DFT results

compound; symmetry; system; functional; remark; result
non-crystalline In–Ga–Zn oxide with [In]:[Ga]:[Zn] = 1:2:1; -; "In atom (bonded to 6 O; 2.66 Å from the defect) at an O vacancy holding two H (charge +2; as one H on metal and a hydroxyl; the missing O was bonded to 2 In, 1 Ga and 1 Zn; nearest metals Zn at 2.0 Å, Ga at 2.1 Å, In at 2.5 Å, In at 2.9 Å and Ga at 3.2 Å)"; LAK on r2SCAN geometries; "such values missed their lab check, which had only other elements; a learned potential made the glass"; indium-115 quadrupolar coupling C_Q 163 MHz
CaZn2Al2; I4/mmm; r2SCAN-relaxed structure; HSE06; -; "(ρ₀λ)_a, constant mean free path 11.3 ×10⁻¹⁶ Ω m²; (ρ₀λ)_c, constant mean free path 12.5 ×10⁻¹⁶ Ω m²; ρλ (constant λ, from direction-averaged σ) 11.7 ×10⁻¹⁶ Ω m²"
bare, unpassivated (110) RuAl; -; "Al atom (in C4H10AlO; bonded to O and C, and to 2 Ru of the surface) of reacted AlMe2(OiPr) (split into C4H10AlO (on Al and Ru) and CH3 (on Ru)), surface concentration Γ = 1.00 nm⁻²"; r2SCAN ΔSCF on r2SCAN+rVV10 geometries; "not checked against measurements; other products may be lower"; "core-level Al 2p3/2 binding-energy shift (relative to Al bonded to O and 2 C in gaseous AlMe2(OiPr), after adding the adsorbate-free surface's work function) -2.28 eV; initial-state part of the Al 2p3/2 shift (relative to Al bonded to O and 2 C in gaseous AlMe2(OiPr), after adding the adsorbate-free surface's work function) 0.84 eV; final-state (screening) part of the Al 2p3/2 shift (relative to Al bonded to O and 2 C in gaseous AlMe2(OiPr), after adding the adsorbate-free surface's work function) -3.12 eV"
O interstitial near the amorphous SiO2/amorphous InGaZnO4 interface; -; depth of 1.1 Å in amorphous InGaZnO4 from interface 2, 3 In neighbor(s) in charge state +2, 1 Ga and 2 Zn neighbor(s) in charge state -2; HSE06; "one site in one model; a metastable level; the glass itself may hold the carrier; not converged with the cell's size; this method missed its lab check; includes rebonding"; "vertical charge transition level above the VBM of amorphous InGaZnO4 (charge -1 → -2) 3.57 eV; relaxation energy after the vertical transition from charge -1 to -2 1.82 eV; vertical charge transition level above the VBM of amorphous InGaZnO4 (charge -2 → -1) 0.26 eV; relaxation energy after the vertical transition from charge -2 to -1 1.49 eV; ΔQ between the relaxed geometries of charge states -1 and -2 21.4 amu^½ Å"
CH3OH adsorbed on the Si-terminated C54 TiSi2(111) surface; -; -; detailed balance with unit sticking on rev-vdW-DF2; this method missed its lab check on binding energies; "log10 of the desorption rate constant in s⁻¹ at 200 °C 11.9; log10 of the desorption rate constant in s⁻¹ at 300 °C 12.6; log10 of the desorption rate constant in s⁻¹ at 400 °C 13.1"
bare monoclinic HfO2(001); -; ordered monolayer of the phosphonic acid C2H7O3P (R-PO(OH)2 → RPO3H* + H*, R = ethyl, H* on a surface anion); rev-vdW-DF2; "this kind of calculation missed its lab check; at one density or more, protons moved, so the layer isn't quite the equation's product; at one density or more, includes a rearrangement of the surface"; coverage Γ with the lowest energy per adsorbed molecule (2.53 or 3.79) 2.53 molecules/nm²
hydroxylated α-Al2O3(0001), with 15.3 bridging OH per nm²; -; "O atom (in C9H21O3Ti; bonded to C and Ti; accepting an H bond from O; one of 3 alike) of the adsorbed product of the step O-H* + Ti(OiPr)4 → O-Ti(OiPr)3* + iPrOH, coverage 0.73 per nm²"; r2SCAN on r2SCAN+rVV10 geometries; the product may have lower forms; "Bader charge on O in the ground state -1.18 e; Bader charge on O in the core-hole state, including the charge of the hole -0.71 e; screening electrons gained by the adsorbate with the core hole (Bader count, which overstates charge transfer) 0.20; range (max − min) of O 1s shifts over like atoms in the initial-state approximation 0.28 eV"
the gas-phase dissociative electron attachment e⁻ + C2HF5 → C2F5⁻ + H; -; parent molecule: pentafluoroethane; PBE0-D3(BJ)//ωB97X-D3(BJ); not checked against measurements; reaction threshold energy from thermochemistry at 0 K 2.55 eV
O-covered Mo(110) (0.50 ML, threefold sites, 2×1); -; "C atom (in C6H13S; bonded to 2 H and 2 C; C-C 1.52 Å; one of 3 alike) of reacted HexSH (split into C6H13S (on Mo) and H (on Mo)), surface concentration Γ = 0.89 nm⁻²"; RPBE ΔSCF on r2SCAN+rVV10 geometries; "its lab check passed, but had no case like this; other products may be lower"; C 1s core-electron binding energy (CEBE) from EF on a scale anchored to one measured line 284.39 eV
gaseous HfF(OH)3; -; name: fluorotrihydroxohafnium; ωB97X-D3(BJ); -; "energy of zero-point vibrations 1.046 eV; lowest harmonic vibrational wavenumber 115 cm^-1; harmonic wavenumber of the highest-frequency mode 4042 cm^-1"
surface reaction CH3NC(CH3)NCH(ads) + O(ads) → CH3NC(CH3)NC(ads) + OH(ads) on Ir(111); -; -; r2SCAN+rVV10//rev-vdW-DF2; the same calculation in rev-vdW-DF2 missed its lab check; activation energy relative to the separately adsorbed reactants 1.67 eV
non-crystalline In-Zn oxide of metal composition In:Zn = 2:1; -; "O atom (of a hydroxyl; neighbours Zn at 2.04 Å (which has 4 O), In at 2.21 Å (6 O), In at 2.27 Å (5 O); H at 0.981 Å; 0.98 Å from the defect) at interstitial H (charge +1; as a hydroxyl; nearest metals Zn at 2.4 Å, Zn at 2.5 Å, In at 2.6 Å, In at 2.7 Å and In at 2.9 Å)"; LAK ΔSCF on r2SCAN geometries; "a learned potential made the glass; without the cell's charged background, about 0.2 eV higher per unit of positive charge"; O 1s chemical shift in binding energy, referenced to the average of all O sites in the defect-free film 2.41 eV
non-crystalline In–Ga–Zn oxide with [In]:[Ga]:[Zn] = 5:1:6; -; "In atom (neighbours O at 2.14, 2.14, 2.16, 2.25 and 2.31 Å; nearest metal In at 3.29 Å; 4.64 Å from the defect) at an O vacancy (charge +1; the missing O was bonded to 1 In, 1 Ga and 2 Zn; nearest metals Ga at 1.6 Å, In at 2.1 Å, Zn at 2.2 Å, Zn at 2.9 Å and Zn at 2.9 Å)"; LAK on r2SCAN geometries; "not checked against measurements; a learned potential made the glass; it may ionize in a larger cell; the isotropic part lacks core polarization; this form is never the stable one in HSE06"; "¹¹⁵In isotropic hyperfine coupling constant 28.9 MHz; principal value of A(¹¹⁵In) with the smallest magnitude 27.9 MHz; principal ¹¹⁵In hyperfine coupling constant of intermediate magnitude 28.2 MHz; largest-magnitude eigenvalue of the In-115 hyperfine matrix 30.7 MHz"
an isolated pair of neutral K and Br atoms; -; lowest electronic state found, spin-unrestricted; scalar-relativistic CCSD(T); unlike r2SCAN's; difference between the numbers of majority- and minority-spin electrons at 1.1 Å 0.00
P6_3mc AlN; -; stress-free, single domain; PBEsol; -; "piezoelectric modulus d33 6.0 pm/V; piezoelectric modulus d31 -2.5 pm/V; piezoelectric modulus d15 -3.1 pm/V; clamped-film piezoelectric coefficient d33,f along c 4.48 pm/V"
gas-phase DI channel e⁻ + SbO2Br → 2e⁻ + SbOBr⁺ + O; -; -; ωB97M-V//ωB97X-D3(BJ); "not checked against measurements; unsure, as CCSD(T) disagrees"; reaction threshold energy from thermochemistry at 0 K 11.81 eV
single Ru atom on free-standing graphene with an N-doped divacancy (4 rim C atoms replaced by N); -; -; RPBE on r2SCAN+rVV10 geometries; "not checked against measurements; leaving the opening costs more"; Eb for penetration through the sheet, from the landing site 0.12 eV
beta-Ga2O3; -; F–C complex (F_O–C_O), charge 0, spin 1/2, on the O site with 3 Ga at a mean 1.91 Å and the O site with 3 Ga at a mean 1.87 Å, about C1 symmetry, nucleus: F with 2 Ga at 1.89 to 2.14 Å, part of the defect, 2.99 Å from the atom with the most spin; r2SCAN on HSE06 geometries; this charge is never the stable one; Voronoi spin population of the atom 0.004 electrons
SiC; F-43m; under [110] uniaxial tensile stress; r2SCAN; -; Young's modulus E in the linear elastic regime 492 GPa
bare W(110); -; "C atom (in C6H5CoO; bonded to O and Co, and to 3 W of the surface) of the adsorbed product of the step CoCp(CO)2 → Co(C5H5)(CO)* + CO*, coverage 0.88 per nm²"; PBEsol ΔSCF on r2SCAN+rVV10 geometries; "its lab check passed, but had no case like this; the product may have lower forms"; C 1s core-electron binding energy (CEBE) from EF on a scale anchored to one measured line 284.73 eV
clean (111) surface of aluminum; -; "F atom (in F5Mo; bonded to Mo, and to Al of the surface; one of 4 alike) of the adsorbed product of the step MoF6 → MoF5* + F*, surface concentration Γ = 0.91 nm⁻²"; r2SCAN+rVV10; the product may have lower forms; "bond length d(F-Mo) 2.11 Å; adsorbate–surface F–Al bond length 1.82 Å; Δz above the uppermost heavy atom of the adsorbate-free surface 2.2 Å"
iPrOH adsorbed on β-Si3N4(0001) with 6.0 F and 6.0 NH per nm²; -; molecular adsorption, coverage 0.67 nm⁻²; r2SCAN+rVV10; not checked against measurements; adsorption energy E_ads (negative = exothermic) -0.63 eV
TiCl4 on an otherwise clean Ru(0001) surface; -; molecular adsorption, coverage 0.99 nm⁻²; r2SCAN+rVV10; -; "shortest bond length between an Cl atom of the adsorbate and an Ru atom of the surface 2.50 Å; shortest bond length between an Ti atom of the adsorbate and an Ru atom of the surface 2.19 Å; largest Δr(Ti–Cl) upon adsorption 0.299 Å"
rhombohedral AlF3; -; H-for-F substitution (H_F), using elemental reference phases for the atomic chemical potentials; r2SCAN with HSE06 band edges; not checked against measurements; "formation energy with the Fermi level at midgap 5.24 eV; favored charge state for the Fermi level at the gap center 0.00 e"
monoclinic ZrO2; -; vacancy–N complex (Va_O–N_O), charge -1, on the O site with 4 Zr at 2.15 to 2.27 Å, atom: O with 3 Zr at 2.03 to 2.17 Å and 1 N at 2.58 Å, 2.6 Å from the defect; r2SCAN ΔSCF; such values missed their lab check; "O 1s core-level shift relative to the same site in the perfect crystal -0.38 eV; O 1s BE shift referenced to the mean over O sites in the pristine host -0.61 eV; initial-state O 1s binding-energy shift with respect to the corresponding site in the pristine crystal -0.32 eV; final-state relaxation contribution to the O 1s BE shift from the perfect-lattice value at the same site -0.06 eV"
c-Si; -; Si vacancy (Va_Si), total spin moment of 1 μB in the -1 charge state and 0 μB in the -2 charge state; DD-r2SCAN; the spin is unsure; "(2-/-) level relative to the valence band maximum 0.95 eV; (2-/-) level's depth below the conduction band minimum 0.20 eV"
SiOCH model surface of methylated a-SiO2 (2.8 Si-CH3/nm², 1.4 OH/nm²); -; reaction O-H* + Si2H6 → O-SiH3* + SiH4, 1.45 nm² supercell, gas pressure 10 Pa; transition-state theory on HSE06-D3(BJ)//r2SCAN+rVV10; "r2SCAN+rVV10 missed its lab check on sticking probabilities; one patch of a glass that a learned potential made; the slab may have a lower form; with estimated vibrations"; common logarithm of the forward reaction rate coefficient (per second, from the adsorbed state) at 250 °C -5.9
Cl_O in low-density a-InGaZnO4 (5.24 g/cm³); -; parent site O, CN = 3: Ga 1.82 Å, In 2.15 Å, In 2.19 Å, Fermi level: CBM, references: ½Cl2, ½O2; r2SCAN; "a learned potential made the glass; not checked against measurements; one site in one model; in a larger cell the conduction band may take its electrons; includes a lasting rearrangement of the glass"; formation energy at charge -1 2.31 eV
Si–N bond-breaking step in wet etching of silicon nitride by aqueous F⁻ (Si(OH)-NH at one corner of a Si4(NH)6 cage cluster, H at the others); -; extra explicit waters: 3, etchant: 1 M, mechanism: associative; PBE0-D3(BJ)/SMD//B3LYP-D4; "this method missed its lab check; the change with temperature is unreliable; ωB97M-V's Si-N barriers are far below those from measured etch rates"; log10 of the per-bond transition state theory rate in s⁻¹ at 80 °C in 1 M etchant 4.0
wurtzite GaN with Sc on 8.33% of the cation sites; -; (0001) film at +1% biaxial strain, one quasi-random Ga44Sc4N48 cell, single domain; LDA; not checked against measurements; "33 component of the piezoelectric stress tensor e 1.19 C/m2; 31 component of the piezoelectric stress tensor e -0.41 C/m2; 15 component of the piezoelectric stress tensor e -0.26 C/m2; effective piezoelectric stress coefficient e31,f of a clamped film -0.79 C/m2"
adsorbed Cu(C2H5) on Cu(111); -; -; r2SCAN+rVV10//rev-vdW-DF2; the same calculation in rev-vdW-DF2 missed its lab check; formation energy relative to Cu(s), CH4(g) and H2(g) 2.27 eV
reaction Rh(CH2CHCHCH2)(Cp)* → Rh(CH2CHCCH2)(Cp)* + H* on Rh(211); -; -; harmonic transition-state theory on r2SCAN+rVV10//rev-vdW-DF2; "the same calculation in rev-vdW-DF2 missed its lab check on barriers; the slab's lower magnetic state isn't used"; "log10 kf(200 °C) in s⁻¹ 3.6; log10 kf(300 °C) in s⁻¹ 5.2; log10 kf(400 °C) in s⁻¹ 6.3; log10 of the reverse reaction rate per site in s⁻¹ at unit coverages and 300 °C -2.8; base-10 logarithm of the reactive sticking coefficient at 300 °C 0.0"